Computed values

anatase (TiO2), biaxially strained by -2% in the (100) plane | HSEsol | computed VBM–CBM gap: 3.56 eV [measured: unstrained TiO2 (anatase, I41/amd): band gap 3.3 eV]
hcp Ir, biaxially strained by -1% in the (0001) plane | MEAM (force field) | elastic strain energy: 7.787 meV atom⁻¹ | mean in-plane stress σ∥ (positive = tensile): -9.040 GPa
K2TaNbO6 (Pm) | HSE06@PBE | computed smallest direct gap: 4.045 eV
LuIn2Al (P4/mmm), cell parameters taken from LuIn2Ga | PBEsol (remark: doubtful: the k-mesh, or the interpolation on it, may be too coarse) | density of states within about 0.2 eV of the Fermi energy: 0.455 states/eV per atom | avg. Fermi velocity vF: 6.499 10⁵ m/s
SnSi7Ge8 (Cm), +2.4% biaxial strain in the (100) plane | GFN1-xTB (tight binding) | harmonic mean of the directional hole effective masses: 0.231 m0 | elastic strain energy: 12.06 meV atom⁻¹ | mean in-plane stress σ∥ (positive = tensile): 3.257 GPa
WMoS2Se2 (P-6m2), biaxially strained by -1.5% in the (0001) plane | rev-vdW-DF2 | elastic strain energy: 6.989 meV atom⁻¹ | mean in-plane stress σ∥ (positive = tensile): -3.927 GPa
NaAlI4, two-dimensional crystal | HSE06 | computed smallest direct gap: 2.787 eV
Sr2BrI3 (P3m1) | BLYP+D3 | harmonic mean of the directional hole effective masses: 0.748 m0
BaSrZrTiO6 (F-43m), biaxially strained by -1% in the (001) plane | PBE | volume per atom: 13.5 Å^3/atom
ScIn2GaN4 (Cmmm), uniaxial strain ∥ [001]: +2.25%, transverse dimensions constant | PBE | elastic strain energy: 4.180 meV atom⁻¹ | longitudinal stress in uniaxial tension (+) or compression (−): 5.222 GPa
Hf3Zr2TiN6 (Cm) | RPBE (remark: doubtful: it includes the strain energy of another functional's geometry) | ΔHf: -1.72 eV atom⁻¹
CoNi2Cu2 (R3m), biaxially strained by +0.5% in the (0001) plane | PBE | strain component in the direction normal to (0001): -0.308 %